First-principles data

Compound  Symmetry  Theory  Incompressibility [GPa]
ordered NaIn0.5Ga0.5  No. 216  DFT (PBE)  23
cubic MoO3Pb  -  DFT (PBE)  186
Ni3AuCu2Sn2  Pm  PET-OMat-S (machine-learned potential)  135
AlMg6NZn2  No. 123  PET-OMat-S (machine-learned potential)  36
Co4Fe5Ni  No. 123  MACE-MPA-0 (machine-learned potential)  198
AgGdPb  No. 194  PET-OMat-S (machine-learned potential)  56
InGaAlP3  C2221  MACE-MPA-0+D3(BJ) (machine-learned potential)  87
C2MnO6Zn  No. 148  DFT (PBEsol)  121
SnGe2Se2Te  P-3m1  SevenNet-l3i5 (machine-learned potential)  51
AsBiLi6  No. 123  DFT (PBEsol)  35
Mg3SSeTe  No. 156  DFT (PBE)  43
MgTe  F-43m  r2SCAN meta-GGA  37